Calculated properties

Sn3Ge6SeS5Te3 (P31m) by PET-OMAD-S (machine-learned potential) -> bulk modulus B 41 GPa